Computed values

a-InGaZnO₄ (cooling rate 270 K/ps), In atom (bonded to 5 O; to 6 O without the defect; 2.59 Å from the defect) at an O vacancy holding two H (charge +2; as one H on metal and a hydroxyl; the missing O was bonded to 2 In and 2 Ga; nearest metals Ga at 1.8 Å, In at 2.0 Å, Ga at 2.4 Å, In at 2.6 Å and In at 3.7 Å); LAK on r2SCAN geometries (remark: such values missed their lab check, which had only other elements; a learned potential made the glass); C_Q (e²qQ/h) of ¹¹⁵In: -138 MHz